DFT results

Crystal & System & Method & Remark & Result \\
\hline
In-Ga-Zn oxide (amorphous, 2:3:1 metal atomic ratio) & O atom (bonded to 2 In and 1 Ga at 1.88 to 2.04 Å), sample 5, generated by quenching, no defect introduced & r2SCAN & such values missed their lab check; a learned potential made the glass & ¹⁷O quadrupolar coupling constant C_Q 5.29 MHz; asymmetry η$_Q$ of the quadrupole coupling tensor 0.34 \\
amorphous In-Ga-Zn oxide (In:Ga:Zn = 1:3:6) & O atom (bonded to 1 Ga and 3 Zn at 1.91 to 2.07 Å), defect-free, quenched sample 5 & r2SCAN & such values missed their lab check; a learned potential made the glass & ¹⁷O quadrupolar coupling constant C_Q -1.94 MHz; asymmetry η$_Q$ of the quadrupole coupling tensor 0.46 \\
amorphous Ga-Zn oxide (Ga:Zn = 2:1) & O atom (bonded to 2 Ga and 1 Zn; 2.37 Å from the defect) at interstitial H (charge -1; as a hydroxyl; nearest metals Ga at 2.4 Å, Ga at 2.5 Å, Ga at 2.6 Å, Ga at 2.8 Å and Zn at 3.0 Å) & r2SCAN & such values missed their lab check; a learned potential made the glass; metals trap two of the electrons; includes a lasting rearrangement of the glass & ¹⁷O quadrupolar coupling constant C_Q 6.33 MHz; asymmetry η$_Q$ of the quadrupole coupling tensor 0.17 \\
non-crystalline In-Zn oxide of metal composition In:Zn = 1:3 & O atom (bonded to 1 In and 2 Zn at 1.97 to 2.10 Å), sample 5, generated by quenching, no defect introduced & HSE06 on r²SCAN geometries & such values missed their lab check; a learned potential made the glass; the sign means little, as η is near 1 & ¹⁷O quadrupolar coupling constant C_Q -2.32 MHz \\